[r²SCAN molecular dynamics] initially clean TiN(100) with 1.4 H atoms added per nm², recoil ejection of TiH from the surface, kick along the outward normal to the group TiH as a whole, which has 5 Ti-N bonds to the surface and whose Ti lies 1.75 Å below the highest atom, 0.71 nm² cell at 0 K, one trajectory after a recoil of 8.95 eV: maximum magnitude of the restoring force acting on the outgoing TiH = 4.80 eV/Å, upward displacement of the TiH at maximum restoring force = 1.41 Å, ejection angle from the surface normal as the TiH clears the surface = 9 °, in-plane COM kinetic energy of the outgoing TiH as it escapes the surface = 0.01 eV, kinetic energy of the TiH group about its centre of mass as it comes free = 0.01 eV, kinetic energy of the substrate when the TiH group clears the surface = 0.63 eV